Computed values

With r2SCAN, we obtain for neutral hydrogen in an interstitial position in HfPdCu (P4/nmm, tetragonal) (24 atoms/cell) a maximum change in position of a host atom of 0.055 Å.
Calculations on neutral boron in an interstitial position in CaPtP (Pmc2₁, orthorhombic) (24 atoms/cell) with r2SCAN yield a maximum change in position of a host atom of 0.389 Å.